Computed values

Within r2SCAN+rVV10 with HSE06 band edges, C2/m NbAs2(10-1) on Pbcn CaB2O4(101) (remark: this method failed a lab check: a barrier's change between two metals on one substrate) is found to have a Schottky barrier height for electrons of 3.11 eV and a Schottky barrier height for holes of 4.11 eV.
Within r2SCAN+rVV10 with HSE06 band edges, hexagonal Pt2Ge (10-10)/rhombohedral SrZrN2 (10-14) (remark: this method failed a lab check: a barrier's change between two metals on one substrate) is found to have a Schottky barrier height for electrons of 0.12 eV and a Schottky barrier height for holes of 1.03 eV.
Within r2SCAN+rVV10 with HSE06 band edges, a film of cubic gallium nitride (110) on tetragonal magnesium fluoride (100) is found to have a VBO (GaN − MgF2) of 4.03 eV and a CBO (GaN − MgF2) of -2.60 eV.
Within r2SCAN+rVV10, a film of hexagonal tantalum disilicide (10-10) on orthorhombic lead zirconate (100) is found to have a shortest nearest-neighbor distance across the interface of 1.75 angstrom and an interfacial dipole energy of 0.61 eV.
Within HSE06 with spin–orbit coupling, an In0.125Ga0.875As0.6875Sb0.3125/AlAs1−xSbx (x = 0.25) heterostructure grown on GaAs(001) is found to have a CBO (AlAs0.75Sb0.25 − In0.125Ga0.875As0.6875Sb0.3125) of 0.044 eV, a VBO (In0.125Ga0.875As0.6875Sb0.3125 − AlAs0.75Sb0.25) of 0.617 eV, a computed band gap E_g of In0.125Ga0.875As0.6875Sb0.3125 of 0.745 eV and a computed band gap E_g of AlAs0.75Sb0.25 of 1.406 eV.
Within r2SCAN+rVV10, a film of cubic iridium (111) on hexagonal beryllium oxide (0001)A (remark: this method failed a lab check: work of separation) is found to have a work of separation W_sep of 1.17 J/m2.
P-6m2 TaN(10-10) on Ibam Na3AgO2(110) was studied in r2SCAN+rVV10 (remark: this method failed a lab check: work of separation), where its work of separation W_sep equals 1.37 J/m2.
Within r2SCAN with HSE06 band edges, LaZn4 on 4H-SiC(000-1) (remark: this method failed its lab check) is found to have a Schottky barrier height for electrons of 2.12 eV and a Schottky barrier height for holes of 1.01 eV.
a film of tetragonal copper dialuminide (211) on rhombohedral RbNdO2 (10-14) was studied in r2SCAN+rVV10, where its shortest nearest-neighbor distance across the interface equals 1.77 angstrom and its interfacial dipole energy equals 2.65 eV.
Fd-3m MgAl2O4(111) on P2/c GdTaO4(001) was studied in r2SCAN+rVV10, where its work of separation W_sep equals 2.65 J/m2, its shortest nearest-neighbor distance across the interface equals 1.73 angstrom and its interfacial dipole energy equals -2.37 eV.
fcc gold (111)/tetragonal magnesium fluoride (100) was studied in r2SCAN+rVV10 with HSE06 band edges (remark: this method failed a lab check: a barrier's change between two metals on one substrate), where its Schottky barrier height for electrons equals 3.39 eV and its Schottky barrier height for holes equals 6.24 eV.
Within r2SCAN+rVV10, a film of tetragonal Nb3Si2 (100) on tetragonal cadmium germanium arsenide (110) is found to have a shortest nearest-neighbor distance across the interface of 2.42 angstrom and an interfacial dipole energy of -1.41 eV.
a film of cubic gallium phosphide (110) on tetragonal zinc germanium phosphide (110) was studied in r2SCAN+rVV10 (remark: not checked against measurements), where its VBO (GaP − ZnGeP2) equals -0.13 eV and its CBO (GaP − ZnGeP2) equals 0.25 eV.
Within r2SCAN meta-GGA, ErAs on GaN(10-10) is found to have an interfacial energy γ of 1.07 J/m2.
an a-B0.9Ga0.1O1.5 gate dielectric on 4H-SiC was studied in dielectric-dependent PBE0 (remark: a learned potential made the glass), where its computed band-gap energy of the gate insulator equals 9.458 eV.
the scandium monosilicide/gallium antimonide (110) metal-semiconductor junction was studied in r2SCAN with HSE06 band edges (remark: this method failed a lab check: a barrier's change between two contacts on one III–V crystal; this method failed a lab check: a barrier's change between two nitrides or other such compounds on Si or Ge), where its Schottky barrier height for electrons equals 0.28 eV and its Schottky barrier height for holes equals 0.26 eV.
Within r2SCAN meta-GGA, crystalline titanium in contact with a-ZrO2, with 4.5 interfacial O atoms per nm² (remark: a learned potential made the glass) is found to have a vacuum work function of the electrode cleaved from the insulator of 4.136 eV and a work per unit area to separate the interface without relaxation of 4.499 J/m2.
CrB on BP(110) was studied in r2SCAN with HSE06 band edges (remark: this method failed its lab check), where its Schottky barrier height for electrons equals 1.11 eV and its Schottky barrier height for holes equals 0.84 eV.
Within r2SCAN meta-GGA, an a-In0.8Nb0.2O1.7 gate dielectric on silicon (remark: a learned potential made the glass; this method failed its lab check) is found to have an insulator density of 6.025 g/cm^3 and an ion-clamped dielectric constant of the insulator of 4.207.
Within r2SCAN+rVV10 with HSE06 band edges, orthorhombic ditungsten carbide (101)/β-YSF (0001) (remark: this method failed a lab check: a barrier's change between two metals on one substrate) is found to have a Schottky barrier height for electrons of 1.02 eV and a Schottky barrier height for holes of 2.51 eV.
Within r2SCAN with HSE06 band edges, largely disordered Sc3Cd on amorphous HfO2 (remark: a learned potential made the glass; doubtful) is found to have a Schottky barrier height for holes of 4.545 eV.
Within r2SCAN+rVV10, a film of cubic strontium titanate (110) (distorted by relaxation) on rutile ruthenium dioxide (100) (remark: this method missed its lab check) is found to have a clamped-ion bulk permittivity of the film material in the film thickness direction of 5.65.
Within r2SCAN+rVV10, palladium (111) bonded to BaO-ended barium stannate (001) (cubic perovskite type) is found to have an interfacial spacing d of 2.49 angstrom.
2L-As2O3 was studied in r2SCAN+rVV10, where its ideal work of separation equals 0.292 J/m2, its shear stiffness equals 25.0 GPa/nm and its interlayer gap measured between outermost atom centers equals 2.561 angstrom.
Within r2SCAN+rVV10 with HSE06 band edges, a film of trigonal CaCd2Sb2 (0001) on rhombohedral RbTbS2 (0001) (remark: 4f levels left out) is found to have a VBO (CaCd2Sb2 − RbTbS2) of -0.30 eV and a CBO (CaCd2Sb2 − RbTbS2) of -2.84 eV.
Within a dielectric-dependent hybrid with spin–orbit coupling, a LaAlxIn1−xO3 (x = 0.25)/silver tantalate heterostructure grown on LaAl0.25In0.75O3(001) (remark: this method failed a lab check: barrier for electrons) is found to have a CBO (AgTaO3 − LaAl0.25In0.75O3) of -1.558 eV.
Within r2SCAN+rVV10 with dielectric-dependent hybrid r2SCAN band edges, a film of tetragonal AlGaAs2 (100) [zincblende (110)] on tetragonal AlInAs2 (100) [zincblende (110)] (remark: not checked against measurements) is found to have a VBO (AlGaAs2 − AlInAs2) of -0.14 eV and a CBO (AlGaAs2 − AlInAs2) of 0.13 eV.
the germanium monosulfide/hafnium disulfide vdW heterojunction was studied in r2SCAN+rVV10 with HSE06 band edges (remark: this method failed a lab check: barrier for holes), where its VBO (HfS2 − GeS) equals -1.225 eV.
ruthenium aluminide (110) bonded to BaO-ended barium zirconate (001) (cubic perovskite type) was studied in r2SCAN+rVV10 with HSE06 band edges, where its Schottky barrier height for electrons equals 1.60 eV.
Within r2SCAN with HSE06 band edges, crystalline W3TaN4 in contact with a-HfO2 (remark: a learned potential made the glass; doubtful) is found to have a Schottky barrier height for holes of 3.216 eV.
Within r2SCAN+rVV10, a film of hexagonal magnesium (10-11) on monoclinic Mg3P2O8 (011) (remark: this method failed a lab check: work of separation) is found to have a work of separation W_sep of 0.54 J/m2.
Within r2SCAN+rVV10 with HSE06 band edges, I4/mmm KrF2(112) on Pbam PbZrO3(100) is found to have a VBO (KrF2 − PbZrO3) of -1.15 eV and a CBO (KrF2 − PbZrO3) of -0.05 eV.